DFT results

Task: estimate the WC result for Ru2FeAl [Fm-3m] (spins up-up-down-down) (remark: doubtful).
Answer: total energy with respect to the ferromagnetically initialised state 78.64 meV per Fe atom

Task: estimate the DFT (PBEsol) result for orthorhombic FeNa2Br4 [Cmmm] (up-up-down magnetic order) (remark: doubtful: the run may have ended in a false, metastable or unconverged electronic or spin state).
Answer: total energy with respect to the ferromagnetically initialised state 55.65 meV per Fe atom